Computed values

At the r2SCAN+rVV10 level, C10H16N2O4 in P21 shows a shear modulus G of 3.5 GPa, an elastic modulus (E) of 9.6 GPa, a transverse contraction ratio of 0.37, a calculated density of 1.35 g cm⁻³, a K of 11.8 GPa and an A$_{U}$ of 1.9. According to DFT-r2SCAN, AlNi$_{8}$Sc$_{3}$ in R3m has a shear modulus G of 63.6 GPa, an elastic modulus (E) of 169 GPa, a transverse contraction ratio of 0.33, a calculated density of 6.73 g cm⁻³, a K of 162 GPa and an A$_{U}$ of 0.36. At the DFT-r2SCAN level, HfO$_{7}$Si$_{2}$Sr in C2 shows a shear modulus G of 68.1 GPa, an elastic modulus (E) of 177 GPa, a transverse contraction ratio of 0.30, a calculated density of 5.13 g cm⁻³, a K of 140 GPa and an A$_{U}$ of 1.3. According to r2SCAN+rVV10, ScPS4 in P-1 has a shear modulus G of 14.8 GPa, an elastic modulus (E) of 36.9 GPa, a transverse contraction ratio of 0.24, a calculated density of 2.57 g cm⁻³, a K of 20.6 GPa and an A$_{U}$ of 3.5. According to DFT-r2SCAN, La$_{2}$MgOSc in P4/mmm has a shear modulus G of 34.6 GPa, an elastic modulus (E) of 86.3 GPa, a transverse contraction ratio of 0.25, a calculated density of 4.95 g cm⁻³, a K of 51.2 GPa and an A$_{U}$ of 1.3. At the DFT-r2SCAN level, Ti2VRh in P4/mmm shows a shear modulus G of 68.9 GPa, an elastic modulus (E) of 180 GPa, a transverse contraction ratio of 0.31, a calculated density of 6.91 g cm⁻³, a K of 158 GPa and an A$_{U}$ of 0.29. According to DFT-r2SCAN, AsLa$_{5}$Pt$_{2}$ in I4/mcm has a shear modulus G of 16.9 GPa, an elastic modulus (E) of 46.2 GPa, a transverse contraction ratio of 0.36, a calculated density of 8.54 g cm⁻³, a K of 56.0 GPa and an A$_{U}$ of 0.18. At the DFT-r2SCAN level, La2Ir4Ga3Sn in P-4m2 shows a shear modulus G of 36.5 GPa, an elastic modulus (E) of 101 GPa, a transverse contraction ratio of 0.38, a calculated density of 11.6 g cm⁻³, a K of 141 GPa and an A$_{U}$ of 0.02. At the DFT-r2SCAN level, PdPtTi$_{2}$Zn$_{4}$ in P$\bar{4}$m2 shows a shear modulus G of 34.3 GPa, an elastic modulus (E) of 95.7 GPa, a transverse contraction ratio of 0.39, a calculated density of 9.42 g cm⁻³, a K of 151 GPa and an A$_{U}$ of 14. At the r2SCAN+rVV10 level, BaInGe2S6 in C2/c shows a shear modulus G of 15.6 GPa, an elastic modulus (E) of 42.2 GPa, a transverse contraction ratio of 0.35, a calculated density of 4.00 g cm⁻³, a K of 47.7 GPa and an A$_{U}$ of 1.3. According to DFT-r2SCAN, BCsO$_{3}$Pb in P2$_{1}$3 has a shear modulus G of 2.8 GPa, an elastic modulus (E) of 8.0 GPa, a transverse contraction ratio of 0.42, a calculated density of 5.14 g cm⁻³, a K of 17.3 GPa and an A$_{U}$ of 0.58. At the DFT-r2SCAN level, MgGaAl in Pnma shows a shear modulus G of 29.5 GPa, an elastic modulus (E) of 77.3 GPa, a transverse contraction ratio of 0.31, a calculated density of 3.66 g cm⁻³, a K of 67.2 GPa and an A$_{U}$ of 0.56. At the r2SCAN+U level, K5V3F14 in Cccm shows a shear modulus G of 19.6 GPa, an elastic modulus (E) of 49.6 GPa, a transverse contraction ratio of 0.26, a calculated density of 3.03 g cm⁻³, a K of 34.4 GPa and an A$_{U}$ of 0.38. According to DFT-r2SCAN, V5Cr4Ru in P4/mmm has a shear modulus G of 77.9 GPa, an elastic modulus (E) of 200 GPa, a transverse contraction ratio of 0.28, a calculated density of 7.31 g cm⁻³, a K of 153 GPa and an A$_{U}$ of 0.78. At the r2SCAN+rVV10 level, Ba3TiS5 in I4/mcm shows a shear modulus G of 26.4 GPa, an elastic modulus (E) of 66.1 GPa, a transverse contraction ratio of 0.25, a calculated density of 4.19 g cm⁻³, a K of 44.0 GPa and an A$_{U}$ of 0.39. According to DFT-r2SCAN, Ru$_{4}$Y$_{5}$Zn in P4/mmm has a shear modulus G of 43.2 GPa, an elastic modulus (E) of 113 GPa, a transverse contraction ratio of 0.31, a calculated density of 7.52 g cm⁻³, a K of 98.8 GPa and an A$_{U}$ of 0.23.